First-principles data

Task: estimate the HSE06 result for the indium–iron complex (In_Si–Fe_i) in c-elemental silicon (charge 0, spin 3/2, about C2v symmetry, nucleus: Si with 4 Si at 2.35 to 2.36 Å, 4.57 Å from the atom with the most spin, mean of 2 alike) (remark: the isotropic part lacks core polarization).
Answer: ²⁹Si HFC Axx (principal value of smallest magnitude) -2.77 MHz, intermediate-magnitude principal value of the ²⁹Si hyperfine tensor -2.88 MHz and ²⁹Si HF tensor principal value Aii (largest in magnitude) -3.82 MHz